According to DFT (PBEsol), MgInCu$_{3}$Ag [R3m, No. 160] (remark: without LO-TO splitting) has a highest Γ-point phonon frequency of 297 1/cm.